Relaxed structures from a DFT study of an O vacancy near the interface of orthorhombic Hf0.5Zr0.5O2(100) on amorphous SiO2

They can include metastable forms and reference structures, such as a clean host or a free molecule. Learned potentials proposed many of the starting structures, and made any amorphous part.

A reaction's end (H2Hf25O173Si37Zr25), relaxed in HSE06 under constraints:
262
Lattice="11.3069 0 0 0.0483 11.343 0 0 0 25.8547" pbc="T T T"
O 0.707 1.302 0.035
O 9.691 7.976 0.02
H 4.551 1.004 0.13
O 11.301 10.328 0.091
O 2.904 5.954 0.174
O 4.996 7.5 0.235
O 7.28 8.775 0.228
O 6.861 0.936 0.268
O 9.346 1.933 0.283
O 0.334 6.767 0.343
O 2.573 10.995 0.393
O 4.474 3.686 0.656
Zr 2.694 1.973 0.86
Hf 1.059 4.937 0.943
H 4.54 1.034 0.954
Zr 9.1 4.109 0.969
Hf 3.565 9.303 1.116
Zr 11.297 8.618 1.189
Zr 4.643 5.648 1.26
Zr 6.91 10.541 1.332
Hf 8.237 7.352 1.407
Hf 10.543 0.654 1.472
Hf 5.948 2.658 1.54
O 6.589 6.079 1.819
O 8.852 10.751 1.779
O 10.885 3.719 1.868
O 1.845 8.451 1.891
O 2.02 3.485 2.428
O 5.336 10.125 2.443
O 0.981 1.125 2.53
O 7.744 3.297 2.494
O 8.896 5.622 2.598
O 9.916 7.936 2.56
O 3.335 5.625 2.702
O 4.149 7.989 2.697
O 11.069 10.242 2.701
O 6.411 1.062 2.812
O 7.475 8.724 2.894
O 5.357 4.031 3.038
O 0.749 6.138 2.957
O 3.021 10.729 3.033
O 9.824 1.625 3.14
Zr 0.301 2.858 3.626
Zr 2.435 7.343 3.632
Zr 4.539 0.514 3.665
Zr 7.082 5.12 3.681
Zr 9.308 9.708 3.727
Hf 3.45 4.066 4.018
Hf 10.34 6.299 4.026
Hf 5.653 8.61 3.986
Hf 1.264 10.92 4.005
Hf 7.983 1.811 4.069
O 3.506 2.006 4.5
O 10.368 4.255 4.542
O 5.881 6.56 4.469
O 1.285 8.812 4.523
O 8.113 11.1 4.522
O 0.524 1.31 5.078
O 7.321 3.572 5.09
O 2.772 5.82 5.124
O 9.603 8.102 5.051
O 5.089 10.335 5.068
O 1.707 3.564 5.245
O 8.507 5.836 5.234
O 3.977 8.076 5.288
O 10.737 10.395 5.276
O 6.235 1.297 5.392
O 4.713 4.272 5.714
O 0.212 6.549 5.724
O 7.017 8.835 5.654
O 2.519 11.117 5.716
O 9.19 2.036 5.779
Zr 2.319 1.82 6.319
Zr 9.131 4.097 6.315
Zr 4.59 6.342 6.29
Zr 0.097 8.642 6.275
Zr 6.875 10.886 6.305
Hf 10.389 0.648 6.635
Hf 8.144 7.437 6.594
Hf 3.669 9.689 6.63
Hf 5.881 2.89 6.686
Hf 1.383 5.149 6.663
O 6.444 6.258 7.116
O 1.937 8.585 7.146
O 4.149 1.774 7.214
O 10.965 3.999 7.187
O 8.697 10.861 7.189
O 0.848 1.143 7.624
O 9.909 7.974 7.644
O 7.645 3.453 7.739
O 3.161 5.679 7.695
O 5.424 10.252 7.672
O 11.051 10.233 7.833
O 8.791 5.707 7.851
O 4.284 7.999 7.882
O 6.532 1.18 8.013
O 2.001 3.413 7.951
O 0.774 6.29 8.345
O 7.535 8.596 8.321
O 9.792 1.78 8.435
O 5.26 3.993 8.428
O 3.085 10.842 8.379
Zr 6.956 5.242 8.92
Zr 2.514 7.45 8.888
Zr 9.239 9.753 8.89
Zr 4.756 0.657 8.979
Zr 0.192 2.904 8.967
Hf 10.228 6.438 9.187
Hf 1.237 10.839 9.161
Hf 5.719 8.726 9.296
Hf 7.947 1.948 9.365
Hf 3.441 4.055 9.361
O 5.721 6.634 9.692
O 1.228 8.786 9.664
O 10.332 4.377 9.84
O 3.553 1.991 10.012
O 8.327 11.3 9.987
O 0.65 1.234 10.118
O 9.618 8.175 10.234
O 2.745 5.845 10.259
O 5.18 10.487 10.259
O 7.315 3.73 10.42
O 8.429 5.995 10.405
O 10.732 10.395 10.369
O 6.213 1.475 10.646
O 1.619 3.561 10.637
O 3.906 8.222 10.553
O 7.044 8.986 10.941
O 11.329 6.576 11.019
O 4.677 4.334 11.054
O 2.28 10.867 11.123
O 9.173 2.238 11.153
Zr 2.18 1.572 11.524
Zr 9.05 4.302 11.502
Zr 4.465 6.429 11.45
Zr 0.139 8.686 11.453
Hf 9.989 0.431 11.668
Zr 6.752 10.988 11.693
Hf 8.244 7.583 11.835
Hf 1.236 5.282 11.86
Hf 5.911 3.069 12.114
O 6.393 6.416 12.155
O 1.829 8.267 12.294
Hf 3.36 9.528 12.319
O 10.864 4.012 12.53
O 0.273 1.502 12.609
O 8.463 11.154 12.606
O 3.01 5.839 12.834
O 9.895 8.211 12.885
O 10.966 10.354 12.947
O 3.466 1.003 12.972
O 8.781 5.833 12.994
O 6.084 1.294 13.142
O 5.176 10.417 13.088
O 7.449 3.844 13.232
O 4.623 7.773 13.18
O 1.881 3.296 13.282
Si 0.271 2.883 13.425
O 7.297 8.323 13.527
O 4.52 3.433 13.565
Si 6.114 7.278 13.567
Si 4.793 0.529 13.782
O 0.806 5.872 13.776
Si 10.333 9.306 14.024
Si 7.808 5.19 14.144
O 2.713 9.88 14.183
Si 2.281 6.145 14.325
Si 3.158 3.527 14.384
O 6.486 6.061 14.611
O 0.306 8.747 14.819
O 11.005 2.669 14.871
O 9.203 9.622 15.137
O 2.894 4.906 15.173
O 2.532 7.462 15.197
Si 1.875 8.948 15.181
O 4.759 0.687 15.406
O 2.847 2.363 15.469
O 8.678 5.013 15.487
O 0.334 0.297 16
Si 11.019 1.763 16.208
Si 4.091 1.843 16.353
O 9.503 7.373 16.447
O 5.029 3.176 16.507
O 9.468 1.561 16.617
Si 9.203 8.96 16.633
Si 9.387 5.791 16.727
O 1.783 9.561 16.697
O 10.773 5.021 17.056
Si 0.544 10.492 17.157
O 0.491 2.635 17.322
O 7.462 3.096 17.284
O 7.779 9.16 17.437
O 10.448 9.682 17.396
Si 6.008 3.618 17.713
O 3.674 1.398 17.855
Si 8.64 2.179 17.855
Si 11.029 3.815 18.121
O 6.07 5.194 18.106
O 8.605 5.606 18.112
O 0.866 11.304 18.522
O 7.984 0.99 18.712
O 9.674 3.109 18.693
Si 7.038 8.931 18.895
O 5.525 2.804 19.017
Si 7.297 5.831 18.991
O 5.42 9.072 19.176
Si 4.238 1.881 19.313
O 7.266 7.398 19.304
O 0.587 4.325 19.354
O 1.15 6.915 19.665
O 7.73 9.983 19.907
Si 8.385 0.087 19.986
Si 0.249 10.936 19.971
O 10.009 11.271 20.013
O 4.733 0.596 20.13
O 0.457 9.359 20.089
O 3.243 2.692 20.314
Si 1.121 5.449 20.344
O 3.017 8.702 20.348
O 7.414 5.055 20.396
Si 1.479 8.232 20.55
Si 4.617 8.804 20.584
O 2.643 5.162 20.759
O 0.879 0.387 21.175
O 5.036 4.347 21.217
O 7.97 0.865 21.316
Si 3.502 3.946 21.341
O 5.135 7.47 21.349
Si 4.632 0.201 21.698
Si 6.543 4.607 21.675
O 0.237 5.494 21.704
O 4.934 9.961 21.676
O 1.061 7.935 22.09
O 7.174 3.247 22.248
O 3.19 0.529 22.277
Si 7.198 1.655 22.459
Si 1.621 0.686 22.557
O 5.713 1.028 22.571
O 6.476 5.775 22.798
Si 0.471 6.622 22.849
O 3.177 3.753 22.915
Si 5.44 7.023 22.875
O 1.219 2.173 23.069
O 4.09 6.647 23.663
O 10.412 6.755 23.696
O 6.144 8.21 23.742
O 1.275 10.985 23.738
O 8.035 1.435 23.828
O 1.622 6.256 23.9
Si 2.334 2.914 24.016
O 3.187 1.769 24.736
Si 2.86 6.936 24.706
O 2.722 8.456 25.22
Si 10.198 6.433 25.285
Si 5.87 8.581 25.275
Si 1.242 11.195 25.326
Si 7.928 1.877 25.351
O 1.825 3.635 25.416
O 10.663 4.782 25.538
O 5.215 10.002 25.7
O 7.343 3.346 25.753
O 8.642 5.881 25.821

A reaction's end (H2Hf25O173Si37Zr25), relaxed in HSE06:
262
Lattice="11.3069 0 0 0.0483 11.343 0 0 0 25.8547" pbc="T T T"
O 0.699 1.112 0.039
O 2.98 5.983 0.057
O 9.768 7.946 0.096
O 6.77 1.098 0.192
O 5.063 7.611 0.173
O 7.338 8.909 0.212
O 11.244 10.144 0.197
O 9.367 1.899 0.26
O 0.44 6.733 0.286
O 2.529 10.771 0.282
O 4.986 4.194 0.367
Hf 1.201 4.882 0.839
Zr 9.123 4.177 0.947
Hf 3.625 9.123 0.855
H 4.46 0.688 1.324
Zr 2.572 1.393 1.277
Hf 5.892 2.792 1.304
Zr 4.615 5.835 1.344
Zr 6.699 10.705 1.296
Hf 10.405 0.537 1.42
Hf 8.186 7.423 1.376
Zr 11.325 8.415 1.398
O 8.671 10.825 1.787
O 10.931 3.907 1.9
O 6.569 6.265 1.885
O 1.954 8.668 1.915
H 4.135 2.331 2.229
O 7.575 3.376 2.396
O 5.17 10.057 2.437
O 0.732 1.076 2.51
O 1.975 3.237 2.501
O 2.888 5.535 2.486
O 8.854 5.628 2.592
O 4.173 7.776 2.605
O 9.729 7.979 2.611
O 6.373 1.106 2.742
O 10.932 10.204 2.758
O 0.569 6.657 2.931
O 7.385 8.791 2.911
O 5.204 4.288 2.959
O 2.892 11.333 2.959
O 9.707 1.731 3.055
Zr 0.178 2.877 3.598
Zr 7.018 5.18 3.638
Zr 2.392 7.39 3.608
Zr 4.617 0.586 3.681
Zr 9.156 9.742 3.729
Hf 3.357 4.088 3.949
Hf 7.913 1.877 4.012
Hf 10.219 6.382 4.048
Hf 5.606 8.617 3.956
Hf 1.152 10.959 4.029
O 10.346 4.34 4.544
O 5.838 6.606 4.503
O 1.314 8.92 4.538
O 8.043 11.19 4.532
O 3.584 2.092 4.584
O 7.269 3.611 5.032
O 2.745 5.851 5.032
O 5.018 10.403 5.014
O 0.464 1.337 5.061
O 9.538 8.154 5.081
O 1.645 3.595 5.231
O 8.429 5.883 5.238
O 3.917 8.133 5.248
O 10.674 10.436 5.295
O 6.158 1.346 5.355
O 6.959 8.901 5.637
O 9.154 2.091 5.732
O 4.67 4.338 5.694
O 0.183 6.613 5.707
O 2.47 11.169 5.694
Zr 2.289 1.868 6.296
Zr 9.076 4.136 6.297
Zr 4.549 6.376 6.259
Zr 0.048 8.691 6.274
Zr 6.828 10.946 6.304
Hf 10.331 0.699 6.631
Hf 1.323 5.184 6.632
Hf 8.078 7.489 6.602
Hf 3.601 9.73 6.613
Hf 5.801 2.947 6.655
O 6.387 6.316 7.126
O 1.886 8.637 7.147
O 4.098 1.83 7.238
O 10.911 4.048 7.178
O 8.644 10.909 7.186
O 0.799 1.188 7.607
O 3.094 5.73 7.644
O 9.862 8.014 7.643
O 5.363 10.292 7.638
O 7.581 3.494 7.701
O 8.74 5.748 7.842
O 10.999 10.276 7.834
O 1.954 3.457 7.942
O 4.232 8.04 7.868
O 6.489 1.212 7.988
O 0.727 6.326 8.329
O 7.484 8.647 8.309
O 9.741 1.829 8.414
O 5.209 4.042 8.413
O 3.038 10.887 8.364
Zr 6.913 5.274 8.91
Zr 2.471 7.474 8.872
Zr 9.197 9.789 8.889
Zr 4.716 0.69 8.965
Zr 0.158 2.937 8.955
Hf 1.193 10.875 9.148
Hf 10.186 6.47 9.176
Hf 7.9 1.979 9.349
Hf 5.669 8.754 9.286
Hf 3.4 4.074 9.357
O 5.685 6.669 9.69
O 1.194 8.82 9.652
O 10.299 4.409 9.829
O 3.517 2.019 10.012
O 8.282 11.334 9.974
O 0.616 1.268 10.107
O 2.72 5.87 10.241
O 9.581 8.208 10.226
O 5.147 10.516 10.238
O 7.285 3.756 10.399
O 8.394 6.022 10.397
O 10.692 10.43 10.363
O 6.175 1.504 10.635
O 1.585 3.591 10.635
O 3.873 8.248 10.553
O 7.006 9.008 10.933
O 4.648 4.352 11.05
O 11.301 6.606 11.002
O 9.14 2.263 11.137
O 2.243 10.891 11.119
Zr 4.44 6.451 11.446
Zr 0.11 8.716 11.437
Zr 2.151 1.592 11.524
Zr 9.024 4.325 11.488
Hf 9.957 0.461 11.668
Zr 6.718 11.01 11.678
Hf 8.214 7.608 11.829
Hf 1.206 5.314 11.852
Hf 5.885 3.09 12.114
O 6.369 6.423 12.152
O 1.794 8.286 12.285
Hf 3.325 9.545 12.311
O 10.846 4.035 12.52
O 0.244 1.528 12.601
O 8.43 11.173 12.594
O 2.982 5.859 12.825
O 9.881 8.225 12.872
O 10.943 10.374 12.938
O 3.435 1.02 12.975
O 8.766 5.852 12.98
O 6.048 1.307 13.137
O 5.145 10.43 13.067
O 7.439 3.857 13.218
O 4.604 7.777 13.184
O 1.877 3.3 13.284
Si 0.261 2.911 13.415
O 7.273 8.334 13.52
O 4.512 3.453 13.575
Si 6.097 7.282 13.568
Si 4.762 0.533 13.78
O 0.786 5.881 13.778
Si 10.33 9.313 14.013
Si 7.81 5.197 14.137
O 2.701 9.889 14.184
Si 2.263 6.155 14.322
Si 3.151 3.532 14.395
O 6.493 6.07 14.613
O 0.302 8.764 14.814
O 11.028 2.696 14.87
O 9.199 9.606 15.128
O 2.881 4.918 15.17
O 2.517 7.47 15.198
Si 1.868 8.96 15.19
O 4.726 0.657 15.407
O 2.869 2.382 15.501
O 8.705 4.996 15.463
O 0.376 0.305 15.987
Si 11.083 1.781 16.198
Si 4.09 1.807 16.388
O 9.543 7.347 16.453
O 9.54 1.585 16.62
O 5.091 3.083 16.574
Si 9.232 8.936 16.615
Si 9.424 5.759 16.711
O 1.78 9.57 16.71
O 10.821 5.014 17.057
Si 0.543 10.512 17.163
O 0.58 2.651 17.294
O 7.516 2.977 17.426
O 7.804 9.122 17.402
O 10.453 9.69 17.387
Si 6.048 3.484 17.81
O 3.653 1.357 17.892
Si 8.77 2.126 17.925
Si 11.128 3.817 18.121
O 8.619 5.517 18.069
O 6.085 5.065 18.174
O 0.754 0.025 18.521
O 9.798 3.09 18.731
O 8.267 0.858 18.767
Si 7.131 8.861 18.874
Si 7.339 5.744 18.984
O 5.556 2.633 19.092
O 7.326 7.316 19.249
O 5.528 9.04 19.17
O 0.729 4.32 19.328
Si 4.226 1.761 19.376
O 1.478 6.822 19.717
O 0.732 9.311 19.929
O 7.896 9.849 19.895
Si 0.403 10.873 20.011
Si 8.603 11.285 20.057
O 4.613 0.426 20.175
O 10.161 11.089 20.297
O 3.308 2.582 20.44
O 7.492 4.991 20.395
Si 1.219 5.382 20.41
O 3.202 8.683 20.494
Si 1.665 8.188 20.562
Si 4.81 8.745 20.614
O 2.604 4.952 21.087
O 1.137 0.299 21.184
O 5.101 4.298 21.241
O 7.999 0.727 21.326
O 5.343 7.384 21.311
Si 3.609 3.788 21.515
O 0.151 5.567 21.619
Si 6.627 4.53 21.673
O 5.24 9.871 21.7
Si 4.724 0.06 21.755
O 1.061 7.97 22.055
O 7.283 3.165 22.203
Si 7.264 1.581 22.439
O 3.337 0.154 22.535
O 5.751 1.029 22.537
Si 1.768 0.463 22.652
O 6.607 5.683 22.811
Si 0.46 6.647 22.796
Si 5.591 6.942 22.849
O 3.503 3.466 23.098
O 1.557 1.923 23.289
O 4.192 6.599 23.557
O 1.673 6.194 23.744
O 10.446 6.807 23.702
O 6.294 8.139 23.712
O 1.168 10.773 23.733
O 8.094 1.354 23.811
Si 2.587 2.764 24.26
Si 2.916 6.851 24.536
O 2.777 8.384 25.022
Si 5.995 8.645 25.192
O 3.407 1.867 25.329
Si 7.972 1.91 25.297
O 1.765 3.712 25.275
Si 10.235 6.441 25.285
Si 1.127 10.977 25.323
O 10.643 4.797 25.507
O 7.483 3.412 25.628
O 5.269 10.054 25.562
O 8.634 5.93 25.818
